Computed values

At the ωB97X-D3(BJ) level, the association complex formed by HfH3F and BH3 in the gas phase before they exchange ligands to yield HfH4 and BH2F (spin multiplicity 1) shows a distance between the Hf and F atoms whose bond is broken in the reaction of 1.90 Å, a Mayer bond order for the hafnium–fluorine bond that undergoes cleavage in the reaction of 1.04, a distance between the B and H atoms whose bond is broken in the reaction of 1.26 Å, a Mayer bond order for the boron–hydrogen bond that undergoes cleavage in the reaction of 0.68, a Hf-H internuclear distance for the bond formed in going from reactants to products of 2.12 Å and a Mayer bond order of the Hf–H bond formed in the reaction of 0.29.